First-principles data

Compound  Space group  Case  Theory  Remark  Result
Ge7C  Amm2  ε_biax = -1.6% in the (001) plane  LDA  -  volume 18.7 Å³ per atom
Sc2HfAlC  P4/mmm  -  rev-vdW-DF2  -  density of states N(E) averaged over approximately EF ± 0.2 eV 0.393 states/eV per atom
ordered SrAl1.5Ga0.5S2Se2  Pm  -  r2SCAN  -  hole effective mass (harmonic mean over directions) 0.780 m₀; maximum zone-centre vibrational frequency of the computational cell 480.4 1/cm; excess enthalpy over a mechanical mixture of Cccm SrGa2S2Se2 and Cccm SrAl2S2Se2 0.759 meV atom⁻¹
Bi2MgSrCs2  P-4m2  -  SevenNet-l3i5 (machine-learned potential)  -  lowest ω_opt(Γ) (< 0 if imaginary) 23.64 1/cm
ZnTe  -  +0.75% shear deformation between [110] and [001]  PBEsol  -  strain energy per atom 0.154 meV atom⁻¹; stress in shear 0.244 GPa
Ca4Pt  Pm-3m  -  HSE06  -  volume 36.9 Å³ per atom
PbCdZn6Se8  P-42m  -  PET-OMat-S (machine-learned potential)  doubtful: the cell is unstable against strain in DFT  Hill-averaged shear modulus GH 7.60 GPa; Young's modulus E in the Hill approximation 21.69 GPa; elastic stiffness c11 64.83 GPa; elastic stiffness c12 40.64 GPa; elastic stiffness c13 40.49 GPa; elastic stiffness c33 66.01 GPa
SbRh3  Pm-3m  -  r2SCAN  -  density of states N(E) averaged over approximately EF ± 0.2 eV 0.456 states/eV per atom; ⟨vF⟩ 3.794 10⁵ m/s; ħω_p (directional average) 3.576 eV; ρ × λ (directional average) 17.46 10⁻¹⁶ Ω m²